Q: What does PBEsol+DMFT give for HfVS4 (P-3m1)?
A: The largest lasting moment of a d shell in the paramagnet is 0.887 μB, the largest instantaneous moment of a d shell is 1.910 μB and the mass enhancement of the quasiparticles is 1.800.

Task: estimate the PBEsol+DMFT result for tetragonal GaHgNi (P4₂/mmc, tetragonal).
Answer: largest lasting moment of a d shell in the paramagnet 0.049 μB, largest instantaneous moment of a d shell 0.955 μB and mass enhancement of the quasiparticles 1.189

Task: estimate the PBEsol+DMFT result for rhombohedral V₂SiGeO₄ (R-3m, rhombohedral) ((1,1) superlattice).
Answer: largest lasting moment of a d shell in the paramagnet 1.087 μB, largest instantaneous moment of a d shell 1.967 μB and mass enhancement of the quasiparticles 2.503

Q: What does PBEsol+DMFT give for Fe3Pd4Ni (I4/mmm)?
A: The largest lasting moment of a d shell in the paramagnet is 2.819 μB and the largest instantaneous moment of a d shell is 2.952 μB.

Q: What does PBEsol+DMFT give for tetragonal Ni₃Co₃Ir₄ (P4/mmm, tetragonal) ((1,1) superlattice)?
A: The largest lasting moment of a d shell in the paramagnet is 0.697 μB, the largest instantaneous moment of a d shell is 1.622 μB and the mass enhancement of the quasiparticles is 1.630.

Task: estimate the PBEsol+DMFT result for orthorhombic MoV₂TiN₂ (Imm2, orthorhombic).
Answer: largest lasting moment of a d shell in the paramagnet 0.289 μB, largest instantaneous moment of a d shell 1.845 μB and mass enhancement of the quasiparticles 1.304

Task: estimate the PBEsol+DMFT result for WFe3 (Cmcm).
Answer: largest lasting moment of a d shell in the paramagnet 2.117 μB and largest instantaneous moment of a d shell 2.519 μB

Q: What does PBEsol+DMFT give for orthorhombic CrInFBrCl (Pmmm, orthorhombic) ((1,1) superlattice)?
A: The largest lasting moment of a d shell in the paramagnet is 3.912 μB and the largest instantaneous moment of a d shell is 3.948 μB.